Calculated properties

Task: estimate the DFT-HSE06 result for H4MnAs3NS6 (#146) (+2.25% biaxial strain in the (0001) plane, other dimensions held).
Answer: mean electron mass 1.01 electron masses